Computed values

Crystal & System & Theory & Remark & Reactive adsorption energy E_ads vs. gas-phase adsorbate (more negative = stronger binding) [eV] \\
\hline
F2 adsorbed on bare wurtzite ZnO(10-10) & coverage 0.75 per nm², reacted: split into 2 × F (on Zn), 1 F-F bond opened & r²SCAN+rVV10 & not checked against measurements; the gap nearly closes, so it's sensitive to the cell and method & -3.85 \\
EtSH adsorbed on hydroxylated α-Al2O3(1-102), with 4.1 terminal OH and 4.1 bridging OH per nm² & coverage 0.82 per nm², reacted: split into C2H5S (on Al) and H (on O), 1 S-H bond opened & HSE06-D3//r²SCAN+rVV10 & not checked against measurements; other products may be lower & -1.36 \\
CoCp(CO)2 adsorbed on aminated monoclinic HfO2(001), with 3.8 bridging NH2 and 3.8 bridging OH per nm² & coverage 0.95 per nm², reacted: CoC7H7NO2 (with NH2 from the surface, on Hf) & r²SCAN+rVV10 & not checked against measurements; the surface is metastable, as it has a lower form; other products may be lower & -0.80 \\
trisilylamine adsorbed on Si(100)-(2×1), with one F on each dimer atom & coverage 0.85 per nm², reacted: split into Si3NH8F (with F from the surface, unbound) and H (on Si), 1 Si-H bond opened & rev-vdW-DF2//r²SCAN+rVV10 & not checked against measurements; other products may be lower & -1.08 \\